DFT results

Within LAK with a full core hole on r²SCAN geometries, an O atom (neighbours Ga at 1.87 Å (which has 5 O), Ga at 1.92 Å (5 O), In at 2.10 Å (5 O)) in amorphous In-Ga-Zn oxide (In:Ga:Zn = 1:4:1) (defect-free, quenched sample 8, 1 eV broadening, energy scale calibrated to ZnO's measured peak) (remark: not checked against measurements; a learned potential made the glass) is found to have an O K-edge XAS peak cross-section (1st of 2 peaks) of 1.11 Mb and a σ_abs at O K-edge peak 2 of 2 of 0.95 Mb.
Within r²SCAN with a full core hole, an O atom (neighbours Ga at 1.82 Å (which has 4 O), Ga at 1.86 Å (4 O), Zn at 2.03 Å (4 O)) in amorphous Ga-Zn oxide (Ga:Zn = 5:1) (defect-free, quenched sample 8, 1 eV broadening, energy scale calibrated to ZnO's measured peak) (remark: not checked against measurements; a learned potential made the glass) is found to have an O K-edge XAS peak cross-section (1st of 4 peaks) of 1.05 Mb, a σ_abs at O K-edge peak 2 of 4 of 1.09 Mb, a σ_peak (O K-edge XAS, peak 3 of 4) of 0.77 Mb and an O K-edge XAS peak cross-section (peak 4 of 4) of 0.39 Mb.